1. amorphous InGaZnO4, O atom (neighbours Ga at 1.95 Å (which has 4 O), Zn at 2.11 Å (4 O), Zn at 2.17 Å (5 O), In at 2.20 Å (5 O); 2.24 Å from the defect) at an O vacancy (charge +2; the missing O was bonded to 1 In, 1 Ga and 2 Zn; nearest metals Zn at 1.9 Å, Ga at 2.4 Å, Zn at 2.5 Å, In at 2.6 Å and Ga at 3.4 Å): LAK ΔSCF on r2SCAN geometries (remark: not checked against measurements; a learned potential made the glass; includes a lasting rearrangement of the glass; without the cell's charged background, about 0.2 eV higher per unit of positive charge) O 1s XPS binding energy shift vs. the mean over O atoms in the defect-free film 0.67 eV